{"formula": "alpha-Al2O3", "sg": "R-3c", "case": "Ge on Al's site next to interstitial H, charge -2, C3 symmetry", "xc": "RPBE at r²SCAN's lattice", "H–Ge bond length at the defect [angstrom]": 1.557}